| Formula | Symmetry | Case | Method | Remark | Result |
|---|---|---|---|---|---|
| Co-Cu compound Co$_{3}$Cu | Pm$\bar{3}$m, no. 221 | - | DFT-PBEsol | - | DOS within ~0.4 eV of E$_{F}$ 1.134 states/eV per atom; spin polarization P close to the Fermi level -70.44 %; max. atomic spin moment m$_{s}$ 1.701 μ_B; isotropically averaged Drude plasma energy 6.627 eV; orientationally averaged ρλ figure of merit 5.734 10⁻¹⁶ Ω m²; alloy formation energy referenced to the Fm$\bar{3}$m phases of copper and cobalt 119.5 meV/atom |
| C$_{8}$NbSi$_{4}$Ta$_{3}$ | I$\bar{4}$m2, no. 119 | neutral silicon on the tantalum site (site 2 of 2), 32 atoms per supercell, pure elements as reference | DFT-PBE | doubtful: it includes the strain energy of another functional's geometry | formation energy E$_{f}$ -0.98 eV |
| Ti-Ta-Al compound TiTaAl$_{4}$ | Amm2, no. 38 | tantalum-site scandium, 1 in every 6 substituted | DFT-PBE | - | DOS within ~0.4 eV of E$_{F}$ 0.439 states/eV per atom |
| CoNi3Si8 | Pmmm | neutral Ni vacancy (site 2 of 2), 24-atom cell, from the pure elements | DFT (LDA) | - | formation energy E$_{f}$ 2.68 eV |